Simulation summary

bilayer of GaSe-type Ga2SSe (Se-Ga-Ga-S from the bottom) on GaS in AbbA CbbC stacking, sites lettered from the bottom, anions in capitals, strained to a common lattice
functional: rev-vdW-DF2 with spin-orbit coupling
remark: not checked against measurements
VBM relative to the vacuum level above (at 0.17 of the way from Γ to K): -6.162 eV
fraction of the VBM state localized on layer 1 from the bottom: 36 %
fraction of the VBM state localized on layer 2 from the bottom: 64 %
E_CBM at Γ w.r.t. the vacuum above the top surface: -4.459 eV
layer-resolved CBM weight (layer 1, numbered bottom to top): 84 %
layer-resolved CBM weight (layer 2, numbered bottom to top): 16 %

corundum (aluminum(III) oxide), hafnium–vacancy defect pair (Hf_Al–V_Al), charge +2, spin 2, about C1 symmetry, nucleus: O with 3 Al at 1.89 to 1.96 Å, 3.22 Å from the atom with the most spin
functional: r2SCAN on HSE06 geometries
remark: the ground state is unsure
electric quadrupole interaction constant eQV_zz/h of O-17: -12.0 MHz
Voronoi spin population of the atom: 0.742 electrons

bixbyite In2O3 (Ia-3), Ga on In's site next to a vacancy of In, on the In site with 6 O neighbours at a mean 2.19 Å and the In site with 6 O neighbours at a mean 2.19 Å, net spin 3 μB at charge +2 and 2 μB at charge +1
functional: HSE06 hybrid DFT
remark: the same atoms are lower as another defect
offset ΔQ of the potential energy curve minima for charge states +2 and +1: 2.92 amu^½ Å
largest atom displacement on changing charge state, +2/+1: 0.17 Å

cubic platinum dialuminide (PtAl2) (Fm-3m), tungsten incorporated on the aluminum sublattice (W_Al), rich limits set by the pure elements or spontaneous vacancies, ignoring other compounds
functional: PBEsol on r2SCAN geometries
remark: not checked against measurements
solution energy of W under Pt-rich conditions, relative to bulk W: 1.39 eV
solution energy of W under Al-rich conditions, relative to bulk W: 2.69 eV

a-Ga-Zn-O (cation ratio Ga:Zn = 1:5), Ga atom (bonded to 4 O; 3.21 Å from the defect) at an O vacancy holding one H (charge +1; as H on metal; the missing O was bonded to 1 Ga and 3 Zn; nearest metals Ga at 1.8 Å, Zn at 2.1 Å, Zn at 2.6 Å, Zn at 2.8 Å and Ga at 3.2 Å)
functional: r2SCAN meta-GGA
remark: such values missed their lab check; a learned potential made the glass
⁷¹Ga quadrupolar coupling constant C_Q: -11.1 MHz
asymmetry parameter η of the electric field gradient tensor: 0.43

cubic nickel disilicide (NiSi2) (Fm-3m), iron interstitial (Fe_i)
functional: optB86b-vdW on r2SCAN geometries
remark: not checked against measurements; it pushes an atom of Ni off its site
solution energy of Fe relative to bulk Fe: 0.10 eV

interstitial H near the monoclinic ZrO2(001)/amorphous SiO2 interface, 0.1 Å into the amorphous SiO2 from interface 1, bonded to 1 O at charge +1, bonded to 1 Si + 1 Zr at charge -1
functional: HSE06 hybrid DFT
remark: one site in one model
total spin magnetic moment (q = -1): 0.00 μ_B
nearest-neighbor distance of the H atom, to Si, charge state -1: 1.573 Å
IAO charge of the H atom, charge state -1: -0.26 e

Sn substituting for Al at the Σ3 (112)[1-10] symmetric tilt grain boundary in CsCl-type IrAl, one solute atom per 0.88 nm²
functional: RPBE
remark: not checked against measurements
Rice-Wang ΔW_sep per solute, most favorable free-surface site on either side of the fracture (< 0 embrittling): -2.15 eV

gaseous MnCp(CO)2(PH3), name: dicarbonyl(cyclopentadienyl)(phosphine)manganese
functional: PBE0-D3(BJ)//ωB97X-D3(BJ)
remark: not checked against measurements
anion vertical detachment energy (anion consists of loosely bound fragments): 1.72 eV

a-In-Zn-O (cation ratio In:Zn = 5:1), H atom (neighbours In at 1.81 Å (which has 4 O), In at 2.00 Å (5 O); nearest O at 2.56 and 2.73 Å) at an O vacancy with one H 2.8 Å away (charge -1; as H on metal; the missing O was bonded to 2 In and 1 Zn; the metals nearest to the vacant site are In at 1.8 Å, Zn at 1.9 Å, In at 2.5 Å, Zn at 2.7 Å and In at 3.6 Å)
functional: HSE06 on r2SCAN geometries
remark: such values missed their lab check, which had only other elements; a learned potential made the glass; it may ionize in a larger cell; metals trap two of the electrons, and in HSE06 such forms are almost never as stable as charge +1
²H quadrupole coupling constant C_Q: 0.076 MHz
asymmetry parameter η of the electric field gradient tensor: 0.06

N2H4* → NH2NH* + H* on Rh(111) with 2.5 Me-amd per nm², 1.57 nm² cell, Me-amd: N,N'-dimethylacetamidinate
functional: harmonic transition-state theory on RPBE//rev-vdW-DF2
remark: any barrier to entering the layer is left out
common logarithm of the reaction probability per surface collision from the gas phase at 300 °C, layer blocking not included: -10.3

an O vacancy near the interface of HfO2/SiO2 on Si(001), 2.3 Å into the amorphous SiO2 from interface 3, the second interface of SiO2 with HfO2, at a site bonded to 2 Si
functional: HSE06 hybrid DFT
remark: one site in one model; includes a wider rearrangement of the stack; not converged with the cell's size; this method missed its lab check
effective electron correlation energy, U_eff, of the defect in charge state +1: -2.10 eV